crystal & symmetry & method & remark & result \\
\hline
Zr2VGa3 & R-3m & HSE06 & - & bulk modulus 121 GPa \\
BSiSbN4 & R3 & WC & - & electron effective mass 1.05 electron masses \\
GaO₂SSb & P4mm & GGA-PBEsol & - & static dielectric constant 87.8 \\
VTe4 & C2/c & r²SCAN & - & magnetic moment 0.21 μB per atom \\
HgPbCl6 & R-3 & AK13 & - & electron effective mass 0.75 electron masses \\
Au₃C₆Li₂Na & R32 & GGA-PBEsol & - & electron effective mass 0.25 electron masses \\
BGaIn₂P₃Sb & Pmm2 & GGA-PBEsol & doubtful: the gap is so narrow that the bands may be inverted & electron effective mass 0.08 electron masses \\
Cu2Ga2Se3S & C2 & r²SCAN & - & hole mass (harmonic mean over directions) 0.281 m_e; highest zone-centre vibration of the computed cell 327.3 cm⁻¹; energy of mixing from CuGaSe2 and CuGaS2 in the I-42d structure 4.021 meV/atom \\